Simulation summary

magnesium titanium hydride Mg7TiH16 (space group No. 225), neutral Mg_i defect, periodic cell with 24 atoms; PBEsol+DMFT; max. long-lived d moment (PM state) 0.259 Bohr magnetons; largest instantaneous d-electron local moment 1.633 Bohr magnetons
barium indium oxide Ba2InO4 (space group No. 139), (001) facet, slab thickness = 6.6 Å; SG4; E_vac − EF 3.83 eV
aluminium orthovanadate (AlVO4) (space group No. 63); GW (G0W0 from HSE06); computed bandgap 5.78 eV
K2TeI4 (space group No. 139), neutral Va_I defect, 28-atom cell, μi = μi(pure element); r²SCAN; formation energy E_f 1.70 eV
In4AlGaAs4Sb2 (space group No. 12); r²SCAN; computed bandgap 0.00 eV
indium gallium nitride In2GaN3 (space group No. 157), neutral Va_In defect (site 2 of 2), 36-atom cell, μi = μi(pure element); DFT-LDA (remark: doubtful: it includes the strain energy of another functional's geometry); formation energy E_f 6.37 eV
platinum zinc silicide Pt2ZnSi2 (space group No. 12), (110) facet, slab thickness = 16.5 Å; HSE (remark: doubtful: it includes the strain energy of another functional's geometry); surface energy 1.35 J/m^2
calcium nickel ruthenium germanide CaNiRuGe2 (space group No. 119); GGA-PBEsol; lowest ω_opt(Γ) (< 0 if imaginary) 142.0 cm⁻¹
CaMg2Cu4 intermetallic (space group No. 140), (101) facet, slab thickness = 11.1 Å; DFT-LDA; density of electronic states g(E) within roughly 0.2 eV on either side of the Fermi level 0.403 states/eV per atom
titanium molybdenum tantalum carbide TiMoTaC3 (space group No. 12); GGA-PBEsol; density of electronic states g(E) within roughly 0.4 eV on either side of the Fermi level 0.385 states/eV per atom
CoPd2 (space group I4/mmm), (001) surface, 5.5 Å film; SOGGA; E_vac − EF 4.79 eV
Pt3Sn2SeS9 (space group No. 8), nanosheet, 1 monolayer; HSE06+D3(BJ); computed bandgap 1.82 eV